DFT results

With HSE06-D3(BJ)//r²SCAN+rVV10 with a ωB97M-V cluster correction, we obtain for the etch step (*Si)(*SiH)SiF2 + HF(g) + H2O(g) → (*SiH)SiF3 + *SiH + H2O(g) (HF breaking the Si-Si back bond, with H2O as the proton's relay; once the site has reacted with 1 HF) on Si(110), with one H on each top Si atom (1.25 nm² cell) (remark: not checked against measurements) an E_coads (both molecules before reaction, negative when bound) of -0.76 eV, an overall reaction energy (isolated reactants to isolated products) of -2.02 eV, a reaction energy from separated reactants to adsorbed products of -2.04 eV and a desorption energy of the gas-phase product of 0.01 eV.
Calculations on the etch step (*N)2(*NH)SiH + HF(g) + H2O(g) → (*N)2(*NH)SiF + H2(g) + H2O(g) (HF replacing H, with H2O as the proton's relay) on β-Si3N4(0001) with a mixed termination of 6.0 NH2 nm⁻² and 6.0 NH nm⁻² (periodic slab with a lateral area of 1.50 nm²) with HSE06-D3(BJ)//r²SCAN+rVV10 with a CCSD(T) cluster correction (remark: not checked against measurements) yield an E_coads (both molecules before reaction, negative when bound) of -1.16 eV, an overall reaction energy (isolated reactants to isolated products) of -1.52 eV, a reaction energy from separated reactants to adsorbed products of -1.99 eV and an E(both gaseous products desorbed) − E(both adsorbed) of 0.47 eV.
With HSE06-D3(BJ)//r²SCAN+rVV10, we obtain for the etch step *Al + *OH + HF(g) + H2O(g) → *Al-F + H2O(g) + H2O(g) (HF turning OH into H2O, with H2O as the proton's relay) on AlN(0001), with OH on three in four of the top Al atoms and H2O on the rest (1.00 nm² cell) (remark: not checked against measurements; the polar slab has an unscreened field; the surface is metastable, as it has a lower form) an E_coads (both molecules before reaction, negative when bound) of -1.03 eV and a reaction energy from separated reactants to separated products at the most favorable site found of -0.47 eV.
With rev-vdW-DF2//r²SCAN+rVV10, we obtain for the etch step (*O)SiF3 + HF(g) + H2O(g) → *OH + H2O(g) + SiF4(g) (HF breaking the last Si-O back bond, with H2O as the proton's relay; once the site has reacted with 2 HF) on a-SiO2 with 4.1 OH/nm² (four-coordinate silicon site, initial bond distances 1.57, 1.57 and 1.57 Å to fluorine and 1.59 Å to oxygen, 1.45 nm² cell) (remark: not checked against measurements; one patch of a glass that a learned potential made; one site of one small amorphous model; the surface is metastable, as it has a lower form) an E_coads of both molecules before reaction (negative if bound) of -1.45 eV, an overall reaction energy, separated reactants to separated products of -0.11 eV, a reaction energy from the separated reactants to the separated products, at the best site found of -0.11 eV, a reaction energy from the separated reactants to the adsorbed products, before desorption of -0.99 eV and an E_des,total (both gaseous products) of 0.88 eV.
Calculations on the etch step *SnF + *O + HF(g) + HF(g) → *SnF-F + *O-H + HF(g) (HF splitting its H-F bond over SnF and O, with a second HF as the proton's relay) on fluorinated rutile SnO2(110), with 4.7 terminal F and 4.7 bridging F per nm² (periodic slab with a lateral area of 1.29 nm²) with r²SCAN+rVV10 (remark: not checked against measurements; sensitive to the slab's thickness) yield an E_coads (both molecules before reaction, negative when bound) of -0.99 eV.
Calculations on the etch step (*Ge)2(*GeH)Si(OH) + H2O(g) + H2O(g) → (*Ge)(*GeH)Si(OH)2 + *GeH + H2O(g) (H2O breaking the Si-Ge back bond, with a second H2O as the proton's relay) on H-covered Si0.5Ge0.5(100) surface (2×1, 1 H on each dimer atom) (1.22 nm² slab cell, reaction at the Si with starting bonds of 1.66 Å to O and 2.39, 2.39 and 2.46 Å to Ge, of which the 2.39 Å one is cleaved) with HSE06-D3(BJ)//r²SCAN+rVV10 with a ωB97M-V cluster correction (remark: not checked against measurements; one random arrangement of the alloy) yield an E_coads (both molecules before reaction, negative when bound) of -0.89 eV, an overall reaction energy (isolated reactants to isolated products) of -0.35 eV, a reaction energy from separated reactants to adsorbed products of -0.74 eV and a desorption energy of the gas-phase product of 0.39 eV.
Calculations on the etch step *TiCl2 + *O + HF(g) + H2O(g) → *TiCl2-F + *O-H + H2O(g) (HF splitting its H-F bond over TiCl2 and O, with H2O as the proton's relay) on chlorinated rutile TiO2(110), with 2.6 terminal Cl and 2.6 bridging Cl per nm² (at a site where one Ti atom starts bonded to O at 1.83, O at 1.84, O at 1.96, O at 2.01, Cl at 2.47, Cl at 2.50 Å, 1.15 nm² cell) with rev-vdW-DF2//r²SCAN+rVV10 (remark: not checked against measurements; includes the strain of a crowded layer; sensitive to the slab's thickness) yield an E_coads of both molecules before reaction (negative if bound) of -1.93 eV.
With ωB97M-V//r²SCAN+rVV10, we obtain for the etch step *Hf + *OH + HF(g) + H2O(g) → *Hf-F + H2O(g) + H2O(g) (HF turning OH into H2O, with H2O as the proton's relay) on monoclinic HfO2(-111) slab with a hydroxylated surface, OH densities 2.3 per nm² (terminal) and 2.3 per nm² (bridging) (lateral cell area of 1.31 nm²) (remark: not checked against measurements) an E_coads of both molecules before reaction (negative if bound) of -2.09 eV, an overall reaction energy, separated reactants to separated products of -0.21 eV, a reaction energy from the separated reactants to the separated products, at the best site found of -0.53 eV and a reaction energy from the separated reactants to the adsorbed products, before desorption of -2.70 eV.
With rev-vdW-DF2//r²SCAN+rVV10, we obtain for the etch step *Ga + *OH + HF(g) + HF(g) → *Ga-F + HF(g) + H2O(g) (HF turning OH into H2O, with a second HF as the proton's relay) on GaAs(110), with one OH on each top Ga and one H on each top As (lateral cell area of 1.35 nm²) (remark: not checked against measurements; the surface is metastable, as it has a lower form) an E_coads of both molecules before reaction (negative if bound) of -1.40 eV, an overall reaction energy, separated reactants to separated products of -0.38 eV, a reaction energy from the separated reactants to the adsorbed products, before desorption of -1.44 eV and an E_des,total (both gaseous products) of 1.06 eV.